{"formula": "orthorhombic Sn2Au8Mg", "sg": "Immm, no. 71", "xc": "r²SCAN", "density [g/cm^3]": 14.40, "energy relative to competing phases [meV atom⁻¹]": 43, "E_coh per atom [eV atom⁻¹]": 3.39, "Fermi-level density of states [per eV per atom]": 0.28}
{"formula": "SrNiAl4", "sg": "Cmcm", "xc": "r²SCAN", "density [g/cm^3]": 3.79, "energy relative to competing phases [meV atom⁻¹]": 76, "E_coh per atom [eV atom⁻¹]": 3.83, "Fermi-level density of states [per eV per atom]": 0.32}
{"formula": "Eu4H9", "sg": "I4/mmm", "xc": "r²SCAN", "density [g/cm^3]": 6.02, "energy relative to competing phases [meV atom⁻¹]": -4, "E_coh per atom [eV atom⁻¹]": 2.95, "Fermi-level density of states [per eV per atom]": 0.81}
{"formula": "orthorhombic Al2ZnGeN4", "sg": "Pmn21, no. 31", "xc": "r²SCAN+rVV10", "density [g/cm^3]": 4.76, "energy relative to competing phases [meV atom⁻¹]": -3, "E_coh per atom [eV atom⁻¹]": 5.09}
{"formula": "triclinic OsHg7Tl16Te16", "sg": "P1, no. 1", "xc": "r²SCAN+rVV10", "density [g/cm^3]": 8.77, "energy relative to competing phases [meV atom⁻¹]": 100, "E_coh per atom [eV atom⁻¹]": 2.47, "Fermi-level density of states [per eV per atom]": 0.00}
{"formula": "tetragonal InCu2BS4", "sg": "I-4, no. 82", "xc": "r²SCAN+rVV10", "density [g/cm^3]": 4.58, "energy relative to competing phases [meV atom⁻¹]": 26, "E_coh per atom [eV atom⁻¹]": 4.21}
{"formula": "orthorhombic Ir3Ba4O10", "sg": "Cmce, no. 64", "xc": "r²SCAN", "density [g/cm^3]": 8.41, "energy relative to competing phases [meV atom⁻¹]": -7, "E_coh per atom [eV atom⁻¹]": 5.38, "Fermi-level density of states [per eV per atom]": 0.07}
{"formula": "half-Heusler SnRhTa", "xc": "r²SCAN", "density [g/cm^3]": 11.47, "energy relative to competing phases [meV atom⁻¹]": -111, "E_coh per atom [eV atom⁻¹]": 6.08}
{"formula": "orthorhombic AgPTe", "sg": "Pnma, no. 62", "xc": "r²SCAN", "density [g/cm^3]": 5.65, "energy relative to competing phases [meV atom⁻¹]": 109, "E_coh per atom [eV atom⁻¹]": 2.80, "Fermi-level density of states [per eV per atom]": 0.14}
{"formula": "orthorhombic Mo7Nb8CrO32", "sg": "Fmmm, no. 69", "xc": "r²SCAN+U", "density [g/cm^3]": 5.79, "energy relative to competing phases [meV atom⁻¹]": 19}
{"formula": "tetragonal Zn9Au2Sm", "sg": "I41/amd, no. 141", "xc": "r²SCAN", "density [g/cm^3]": 9.71, "energy relative to competing phases [meV atom⁻¹]": -15, "Fermi-level density of states [per eV per atom]": 0.24}
{"formula": "tetragonal InCdCuSe3", "sg": "I-42d, no. 122", "xc": "r²SCAN+rVV10", "density [g/cm^3]": 5.72, "energy relative to competing phases [meV atom⁻¹]": 7, "E_coh per atom [eV atom⁻¹]": 3.30}
{"formula": "Zr4RhCd", "sg": "P4/mmm", "xc": "r²SCAN", "density [g/cm^3]": 7.66, "energy relative to competing phases [meV atom⁻¹]": -5, "E_coh per atom [eV atom⁻¹]": 5.24, "Fermi-level density of states [per eV per atom]": 0.69}
{"formula": "defect chalcopyrite CdGa2Te4", "sg": "I-4", "experiment": "density 5.77 g/cm³ (defect chalcopyrite)", "xc": "r²SCAN", "density [g/cm^3]": 5.50, "energy relative to competing phases [meV atom⁻¹]": -16, "E_coh per atom [eV atom⁻¹]": 2.73}
{"formula": "CuSbTe", "sg": "C2/m", "xc": "rev-vdW-DF2", "density [g/cm^3]": 6.21, "energy relative to competing phases [meV atom⁻¹]": 120, "Fermi-level density of states [per eV per atom]": 0.16}
{"formula": "cubic TaAg3S4", "sg": "P-43m, no. 215", "xc": "r²SCAN", "density [g/cm^3]": 4.67, "energy relative to competing phases [meV atom⁻¹]": -20, "E_coh per atom [eV atom⁻¹]": 4.12}
{"formula": "hexagonal AlTa2C", "sg": "P63/mmc, no. 194", "experiment": "density 11.82 g/cm³ (theoretical density from lattice parameters)", "xc": "DFT-LDA", "density [g/cm^3]": 12.03, "energy relative to competing phases [meV atom⁻¹]": -12, "Fermi-level density of states [per eV per atom]": 0.34}
{"formula": "hexagonal PbPdCa", "sg": "P-62m, no. 189", "xc": "r²SCAN", "density [g/cm^3]": 8.43, "energy relative to competing phases [meV atom⁻¹]": 6, "E_coh per atom [eV atom⁻¹]": 3.69, "Fermi-level density of states [per eV per atom]": 0.48}
{"formula": "hexagonal Au2Ba", "sg": "P6/mmm, no. 191", "xc": "r²SCAN", "density [g/cm^3]": 10.36, "energy relative to competing phases [meV atom⁻¹]": -64, "E_coh per atom [eV atom⁻¹]": 3.76, "Fermi-level density of states [per eV per atom]": 0.29}
{"formula": "monoclinic MgSbO2Cl", "sg": "P21/m, no. 11", "xc": "r²SCAN", "density [g/cm^3]": 4.33, "energy relative to competing phases [meV atom⁻¹]": 20, "E_coh per atom [eV atom⁻¹]": 4.20}
{"formula": "monoclinic OsZr3Ca8O16", "sg": "C2/m, no. 12", "xc": "r²SCAN", "density [g/cm^3]": 4.74, "energy relative to competing phases [meV atom⁻¹]": 31, "E_coh per atom [eV atom⁻¹]": 6.30}
{"formula": "orthorhombic NiZr4N2", "sg": "Cmcm, no. 63", "xc": "r²SCAN", "density [g/cm^3]": 7.12, "E_coh per atom [eV atom⁻¹]": 6.59, "Fermi-level density of states [per eV per atom]": 0.586}
{"formula": "Y3Cu4W8SbO32", "sg": "C2", "case": "no spin", "xc": "HSE", "density [g/cm^3]": 7.29}
{"formula": "rhombohedral NaKCl2", "sg": "R-3m, no. 166", "experiment": "Na0.5K0.5Cl (alloy, Fm-3m): density 2.0538 g/cm³ (X-ray density from lattice constant)", "xc": "r²SCAN", "density [g/cm^3]": 2.10, "energy relative to competing phases [meV atom⁻¹]": 19, "E_coh per atom [eV atom⁻¹]": 3.28}
{"formula": "triclinic Rb3CrNb4P8O32", "sg": "P1, no. 1", "xc": "HSE", "density [g/cm^3]": 3.10, "energy relative to competing phases [meV atom⁻¹]": 32}
{"formula": "triclinic Al9As8N", "sg": "P1, no. 1", "xc": "r²SCAN", "density [g/cm^3]": 3.76, "energy relative to competing phases [meV atom⁻¹]": 107, "E_coh per atom [eV atom⁻¹]": 3.97}
{"formula": "triclinic Mo14La3O30", "sg": "P-1, no. 2", "xc": "r²SCAN", "density [g/cm^3]": 7.10, "energy relative to competing phases [meV atom⁻¹]": -12, "E_coh per atom [eV atom⁻¹]": 6.11}
{"formula": "YInSe3", "sg": "Pnma", "xc": "r²SCAN+rVV10", "density [g/cm^3]": 6.14, "energy relative to competing phases [meV atom⁻¹]": 72, "E_coh per atom [eV atom⁻¹]": 4.38}
{"formula": "monoclinic OsNiSb6", "sg": "C2/m, no. 12", "xc": "GGA-PBEsol", "density [g/cm^3]": 8.39, "energy relative to competing phases [meV atom⁻¹]": -18, "Fermi-level density of states [per eV per atom]": 0.05}
{"formula": "monoclinic CrBiSb14Te24", "sg": "Cm, no. 8", "xc": "r²SCAN+rVV10", "density [g/cm^3]": 6.40, "energy relative to competing phases [meV atom⁻¹]": 4, "E_coh per atom [eV atom⁻¹]": 2.79}
{"formula": "L12 titanium trialuminide", "experiment": "TiAl3 (D0_22, I4/mmm): density 3.45 g/cm³", "xc": "r²SCAN", "density [g/cm^3]": 3.44, "energy relative to competing phases [meV atom⁻¹]": 32, "Fermi-level density of states [per eV per atom]": 0.55}
{"formula": "tetragonal Al5Hf2Ge", "sg": "P4/mmm, no. 123", "xc": "r²SCAN", "density [g/cm^3]": 6.91, "energy relative to competing phases [meV atom⁻¹]": 6, "E_coh per atom [eV atom⁻¹]": 4.74, "Fermi-level density of states [per eV per atom]": 0.21}